Calculated properties

1. NbCoNi3Ag [R3m]: DFT (LDA) D(E) averaged from about 0.4 eV below to about 0.4 eV above EF 0.855 states/eV per atom, Voigt–Reuss–Hill shear modulus 113.0 GPa, VRH-averaged elastic modulus E 294.0 GPa, maximum zone-centre phonon frequency ω_max of the modelled cell 419.7 cm⁻¹, energy relative to the composition-weighted average of NbCo4Ag and NbNi4Ag in their F-43m forms 5.172 meV/atom, polycrystalline Poisson's ratio ν (Hill average) 0.301
2. Zr-Rh-In-Ga compound Zr4Rh4InGa3 [Imm2]: hybrid DFT (HSE06) (remark: doubtful: it includes the strain energy of another functional's geometry) formation energy -0.82 eV/atom
3. Mg-Ru-Ni-Al compound MgRuNiAl [F-43m], neutral Mg-on-Ni antisite, calculated in a cell of 32 atoms: DFT (r2SCAN) average outward displacement of the defect's nearest neighbors 0.101 Å, largest atomic shift in the host crystal 0.110 Å
4. TaCs2Br2I4 [C2/m]: SevenNet-l3i5 (machine-learned potential) lowest q = 0 optical phonon frequency ν_opt (minus sign if imaginary) 13.40 cm⁻¹
5. Sc4AsSe3 [I4/mmm]: vdW-DF2 D(E) averaged from about 0.2 eV below to about 0.2 eV above EF 0.546 states/eV per atom
6. Cs3KAg2SbAs [Pm]: DD-PBE0 calculated band-gap energy 1.84 eV
7. NbPd4 [I4/m], (100) surface, 9.4 Å film: WC (remark: doubtful: it includes the strain energy of another functional's geometry) surface energy σ 2.37 J/m²
8. In5PAsSb3 [Imm2]: DFT (LDA) (remark: doubtful: it includes the strain energy of another functional's geometry) formation energy -0.11 eV/atom
9. Y-Pt-Ga compound YPtGa4 [Cmcm], (1 1 0) slab, 12.2 Å thick: DFT-PBEsol D(E) averaged from about 0.2 eV below to about 0.2 eV above EF 0.393 states/eV per atom
10. MgLa3Y2 [P4/mmm], (101) surface, 10.6 Å film: DFT-PBEsol D(E) averaged from about 0.2 eV below to about 0.2 eV above EF 1.493 states/eV per atom
11. Zr-Ti-Pd compound ZrTiPd [P4/nmm]: DFT (r2SCAN) a-axis lattice constant 3.190 Å, length of lattice vector c 10.62 Å
12. lanthanum tin selenide LaSnSe [I4/mmm], neutral Se monovacancy, 30-atom cell, μi = μi(pure element): rev-vdW-DF2 (remark: doubtful: it includes the strain energy of another functional's geometry) formation enthalpy 3.43 eV
13. In2Ga5Sb7 [R3m]: hybrid DFT (HSE06) calculated largest eigenvalue gap in the neighborhood of the Fermi level 0.254 eV, calculated ε(lowest unoccupied) − ε(highest occupied) 0.254 eV
14. 6H-barium ruthenate, Sb-on-Ru substitution (site 2 of 2), 1 of 6 replaced: DFT (r2SCAN) a-axis lattice constant 5.753 Å, length of lattice vector c 14.13 Å, avg. dopant–NN distance (6 neighbors) 1.989 Å, volume change per atom 2.289 %
15. TaHfS2Se2 [Cm]: optB88-vdW formation energy -1.35 eV/atom
16. La-Fe-Ag compound La5FeAg2, (010)-cut slab, slab thickness of about 12 Å, indexed in the ordered cell, La atoms nearest the surface replaced with Y: DFT-PBEsol separation of the outermost nuclei along the surface normal 10.45 Å